DFT results

r2SCAN+rVV10 gives the reaction Si-N + H2 → Si-H + H-N of one molecule with one Si-N bond in hydrogenated amorphous silicon carbonitride (SiCN:H) with 39% H (modelled as Si36N22C28H54) (at one 1.77 Å bond picked as typical, with the attacked Si bonded to 1 N and 3 C, and the leaving N to 3 Si at angles of 113° and 119° to the bond) (remark: the glass is a bond-switching model) a computed zone-center band gap of the bare supercell before adding the molecule of 3.94 eV, a computed Eg(Γ) of the cell in the reactant complex of 4.04 eV and a computed HOMO–LUMO gap of the product cell at Γ of 3.91 eV.
transition-state theory on rev-vdW-DF2//r2SCAN+rVV10 gives the reaction [C4H12NSi]* + Ru(dmbd)(CO)3 → [C4H12NSi]Ru(dmbd)(CO)2* + CO (Ru(dmbd)(CO)3 = tricarbonyl(2,3-dimethylbutadiene)ruthenium) at a full inhibitor layer of bis(dimethylamino)dimethylsilane (bound by SiMe2(NMe2)2 + H* → SiC4H12N* + C2H7N; 2.1 per nm²), less one molecule per cell, on amorphous SiO2 surface bearing 4.1 OH groups per nm² (1.45 nm² cell, gas at 10 Pa) (remark: not checked against measurements; a higher saddle may lie on the way; an unconfirmed saddle; one patch of a glass that a learned potential made; the reference layer relaxed to a lower form; the slab has a lower form; with estimated vibrations) an activation energy of the reaction from the adsorbed state, from the local Arrhenius slope at 250 °C of 1.88 eV, a log10 of the forward rate constant from the adsorbed state (s⁻¹) at 250 °C of -7.1, a lg(k_rev/s⁻¹), T = 250 °C of 7.9 and a log10 of the reaction probability at 250 °C of -21.3.
r2SCAN meta-GGA predicts that polar orthorhombic (Pca21) ZrO2 with Si on 6.25% of the cation sites ((111) film at -2% biaxial strain, one quasi-random Zr30Si2O64 cell, single domain, axis 1 the long one and 3 along the polarization as counted from fluorite) (remark: not checked against measurements; the polar phase is strongly distorted) has a stiffness coefficient C44 of 68 GPa, a stiffness coefficient C55 of 24 GPa and a stiffness coefficient C66 of 76 GPa.
transition-state theory on RPBE//r2SCAN+rVV10 gives the etch step SOCl2(g) → Cl (on 3 Mo) + SOCl (near the surface, with no covalent bond to it) (SOCl2 breaking its S-Cl bond) on monolayer MoS2, with one top S in 16 missing (1.40 nm² cell) (remark: not checked against measurements; the path was followed in a higher electronic state) a log10 of the reaction rate per free site in s⁻¹ from the gas phase at 1 Torr and 25 °C of -10.8, a log10 of the reaction rate per free site in s⁻¹ from the gas phase at 1 Torr and 250 °C of -5.7 and a log10 of the reaction rate per free site in s⁻¹ from the gas phase at 1 Torr and 600 °C of -2.7.
r2SCAN meta-GGA gives a Cu substitutional on Y (CuY) in C-type yttrium(III) oxide (in its lowest form at each charge) (remark: the supercell may bias an open shell's anisotropy; not checked against measurements) a slope of the defect formation energy versus biaxial strain in the (001) plane (tensile positive) for charge state 0 of 113 meV/%, a lowest slope of formation energy vs. tensile strain among defect orientations, uniaxial stress along [110], charge 0 of 32 meV/% and a dE_f/dε for uniaxial stress ∥ [110] (ε > 0 in tension, q = 0, max. over orientations) of 59 meV/%.
rev-vdW-DF2 predicts that breakdown of CHCCHCHCCH already adsorbed on tungsten (110) into CHCCHCHC* and CH* (remark: not checked against measurements) has a ΔrE for separately adsorbed species of -0.09 eV.
PBE0-D3(BJ)//ωB97X-D3(BJ) predicts that gaseous ReO2H (name: hydridodioxorhenium) (remark: not checked against measurements; the double hybrid and the other functionals disagree; a ground state's spin is unsure) has a vertical ionization potential of 10.40 eV.
DD-PBE0 + transition-state theory with r2SCAN prefactors gives H interstitial in 2:1:2 (In:Ga:Zn) amorphous In-Ga-Zn oxide (161-atom sample no. 1) (remark: a learned potential made the glass; the activation energy is too high, to judge by measurements) an Ea of defect diffusion in charge state +1, 100–400 °C of 1.14 eV and a lg(D0 / cm² s⁻¹), charge state +1, Arrhenius fit over 100–400 °C of -0.8.
HSE06 on r2SCAN geometries predicts that a Zn atom (bonded to 4 O; 3.42 Å from the defect) at an O vacancy holding two H (charge 0; as two H on metals; the missing O was bonded to 4 Zn; nearest metals Zn at 1.7 Å, Zn at 1.8 Å, Zn at 2.8 Å, Zn at 2.9 Å and Zn at 3.7 Å) in amorphous Ga-Zn mixed oxide with a molar Ga-to-Zn ratio of 1:5 (remark: such values missed their lab check; a learned potential made the glass) has a C_Q(⁶⁷Zn) of -15.6 MHz.
transition-state theory with Eckart tunneling on PBE0-D3(BJ)//ωB97X-D3(BJ) predicts that the gas-phase reaction Hf(CH3)2Cp2 + Si(OH)(OSiH3)3 → Hf(OSi(OSiH3)3)(CH3)Cp2 + CH4 (second reactant: a molecular model of a lone silanol; surface modeled: silica) (remark: not checked against measurements; overstated, as the saddle lies below the reactants) has a log10 rate constant (cm3 molecule-1 s-1, 100 °C, high-P limit) of -18.4, a log10 rate constant (cm3 molecule-1 s-1, 200 °C, high-P limit) of -18.4, a log10 rate constant (cm3 molecule-1 s-1, 300 °C, high-P limit) of -18.4 and a log10 rate constant (cm3 molecule-1 s-1, 400 °C, high-P limit) of -18.4.
r2SCAN+rVV10 gives one Cs atom on free-standing monolayer h-BN with a single B vacancy whose 3 rim atoms are replaced by O (at the transition state for passing through) an out-of-plane distance from the centre plane of the sheet of 0.01 angstrom, an atoms-in-molecules (AIM) charge on Cs of 0.83 e, a Cs magnetic moment (Hirshfeld) of 0.04 Bohr magnetons, a total magnetisation of 1 Bohr magnetons, a minimum Cs–O distance of 2.60 angstrom and a minimum Cs–N distance of 2.61 angstrom.
RPBE//r2SCAN+rVV10 gives the reaction BuPO3H2 → O2P(OH)Bu* + H* (by O-H scission; BuPO3H2 = butylphosphonic acid) on bare Cu(111) (1.48 nm² cell) (remark: not checked against measurements) a reaction energy with the products still adsorbed and the surface annealed, referenced to the separated reactants of 0.39 eV.
HSE06 on r2SCAN geometries predicts that an In atom (neighbours O at 2.05, 2.11, 2.14, 2.15 and 2.38 Å; nearest metal In at 3.25 Å; 5.52 Å from the defect) at an O vacancy (charge +1; the missing O was bonded to 4 In; nearest metals In at 2.2 Å, In at 2.2 Å, In at 2.3 Å, In at 2.3 Å and Ga at 3.8 Å) in amorphous In-Ga-Zn oxide (In:Ga:Zn = 3:1:1) (remark: not checked against measurements; a learned potential made the glass; it may ionize in a larger cell; this method's Ga and In couplings were 30 to 70% too small in two measured radicals; the isotropic part lacks core polarization; this form is never the stable one in HSE06) has an A_iso(¹¹⁵In) of 78.4 MHz, a smallest-magnitude principal value of the ¹¹⁵In hyperfine tensor of 76.2 MHz, a ¹¹⁵In hyperfine interaction along the principal axis of second-strongest coupling of 76.4 MHz and a principal hyperfine parameter Aii of ¹¹⁵In (largest in magnitude) of 82.5 MHz.
optB88-vdW//rev-vdW-DF2 predicts that CH3OH* + Cl* → CH3O* + HCl* on Mo(111) (remark: the same calculation in rev-vdW-DF2 missed its lab check; freeing the products takes more than this barrier; a lower minimum lies just before the saddle; no saddle was found on the path; a reactant or product has no intact minimum) has a barrier along the proposed path, relative to the separately adsorbed reactants of 1.29 eV.
DD-RSH-CAM predicts that a H substitutional on O (HO) in hexagonal lanthanum(III) oxide (on the 1a site with 6 La + 6 O neighbours at a mean 2.94 Å) (remark: a further charge may be stable; this method missed its lab check) has a lowest stable charge state of 0.00 e.
HSE06 on r2SCAN geometries gives InGaZnO4 (R3m) with W on 25% of the Ga sites (3.1×10²¹ cm⁻³) (crystal with Ga and Zn in separate layers, periodic array of neutral dopants, at the undoped r2SCAN lattice, site symmetry m, no spin-orbit coupling) (remark: not checked against measurements; another form is close in energy, and other methods may prefer it; dopant states pin the Fermi level, so the carrier count is an estimate) a band velocity relative to the undoped band's (corrected for the array's band folding, conduction band, at the level that 0.5 electrons per dopant would reach) of 0.88, a spectral weight kept by the unfolded band (conduction band, at the level that 0.5 electrons per dopant would reach) of 81 %, a share of the band on W (conduction band, at the level that 0.5 electrons per dopant would reach) of 9.7 % and a share of the band on the replaced atom before doping (conduction band, at the level that 0.5 electrons per dopant would reach) of 4.5 %.
PBE0-D3(BJ)//ωB97X-D3(BJ) predicts that the gas-phase dissociative electron attachment e⁻ + TiCl(NMe2)2 → TiCl(NMe2) + NMe2⁻ (remark: not checked against measurements) has a 0 K thermochemical limit for the reaction of 3.02 eV.
TASK gives an O vacancy near the interface of SiO2 on the polar faces of 4H-SiC (2.6 Å into the amorphous SiO2 from interface 1, the Si face, (0001), of 4H-SiC against SiO2, at a site bonded to 2 Si) (remark: one site in one model; shallow levels aren't counted) a lowest-formation-energy charge state with the Fermi level at the valence band edge of 4H-SiC of 2 e and an equilibrium charge state at EF = EC in 4H-SiC of 0.00 e.
r2SCAN on HSE06 geometries predicts that the O–C complex (O_i–C_Al) in sapphire (aluminium oxide) (charge 0, spin 1/2, about C1 symmetry, nucleus: Al with 6 O at 1.81 to 2.08 Å, 1.88 Å from the atom with the most spin) (remark: this charge is never the stable one) has a ²⁷Al nuclear quadrupole coupling constant (NQCC) of -6.24 MHz and a net unpaired spin inside the atomic Voronoi polyhedron of -0.004 electrons.
GGA-PBEsol predicts that magnesium-doped HfO2 in the polar Pca2_1 phase, Mg on 3.12% of cation sites with compensating V_O on 1.56% of O sites ((111) film at -3% biaxial strain, one quasi-random Hf31MgO63 cell, uniform polarization reversal through the tetragonal structure) (remark: not checked against measurements) has a switching barrier Eb of 35.7 meV per formula unit, an energy of the polarization-reversed state with respect to the starting state, for a fixed dopant arrangement of 12.8 meV per formula unit and a Ps = ΔP/2 along the c axis of 54.5 μC cm⁻².
r2SCAN meta-GGA gives shear displacement of 1/2[1-10] across the (111) slip plane in BAs (boron arsenide) (F-43m, #216) (in the shuffle set, with 10×10²⁰ free electrons per cm³) (remark: not checked against measurements) a γus (normal and lateral relaxation) of 2460 mJ/m² and a fractional slip displacement at the energy maximum, with lateral as well as normal relaxation of 0.5.
PBEsol ΔSCF on r2SCAN geometries predicts that Al on Ga's site next to Al on Ga's site in InGaZnO4 (P2/m) (Ga and Zn ordered in rows, charge 0, atom: O with 2 Al at 1.83 Å and 1 Zn at 2.02 Å, 1.8 Å from the defect) (remark: such values missed their lab check) has an O 1s core-level shift relative to the same site in the perfect crystal of -0.08 eV and an O 1s XPS chemical shift vs. the mean of all oxygen sites in the defect-free crystal of 0.18 eV.
ωB97M-V/C-PCM//B3LYP-D4 gives the rupture of the Si–N linkage of Si(NH2)3–NHSiF3 (a molecular model of silicon nitride) on reaction with the F⁻ ion in water (3 further explicit waters, etchant at 1 mol/L, associative path) (remark: this method missed its lab check) a Gibbs free energy of the reactant complex relative to the separated reactants at 25 °C of 30.7 kJ/mol, a Gibbs free energy of the first transition state (Si-F bond formation) relative to the separated reactants at 25 °C of 56.3 kJ/mol, a Gibbs free energy of the intermediate (adduct) relative to the separated reactants at 25 °C of 41.0 kJ/mol, a ΔG‡(TS2) with respect to the separated reactants for Si–N bond scission at 25 °C of 79.1 kJ/mol and a relative Gibbs energy of the post-reaction complex (25 °C, separated reactants as zero) of 21.6 kJ/mol.
LAK on r2SCAN geometries gives an O atom (bonded to 4 In; 3.68 Å from the defect) at an O vacancy holding one H (charge +1; as H on metal; the missing O was bonded to 3 In; nearest metals In at 2.2 Å, In at 2.2 Å, In at 2.3 Å, In at 3.8 Å and In at 3.8 Å) in In2O3 in the amorphous state (remark: such values missed their lab check; a learned potential made the glass) a nuclear quadrupole coupling constant C_Q of ¹⁷O of -2.92 MHz.